- CdPb2SeTe2 (I4/mmm, tetragonal): r2SCAN (remark: doubtful: the gap is so narrow that the bands may be crossed or inverted) computed Eg^dir 1.102 eV
- CO2 (P42/mnm), started as P42/mnm: rVV10 bulk elastic modulus 10 GPa; vs lab value: CO2 (Pa-3): bulk modulus 6.35 GPa (150 K, adiabatic)